{"formula": "Zr4NiCu3", "sg": "P4/mmm, No. 123", "xc": "r²SCAN", "D_calc [g cm⁻³]": 7.505, "mean nearest-neighbour distance [Å]": 2.797, "a [Å]": 3.250, "c [Å]": 12.87, "d_avg (Zr site to first-shell neighbours) [Å]": 2.920}
{"formula": "Sc2SbS", "sg": "R-3m, No. 166", "xc": "GGA-PBEsol", "elastic modulus C13 [GPa]": 68.88, "elastic modulus C33 [GPa]": 143.2, "elastic modulus C44 [GPa]": 72.78, "orientationally averaged unscreened plasma frequency [eV]": 3.867, "basal-plane Drude plasma energy ħω_p [eV]": 4.351, "intraband plasma frequency ωp (E ∥ c) [eV]": 2.645}